Calculations on trigonal Hg₂W₂TeSe₃ (P3m1) with r2SCAN, of the electrons alone, at long wavelengths yield a birefringence Δn of 1.193 and a real part of the refractive index of 3.791.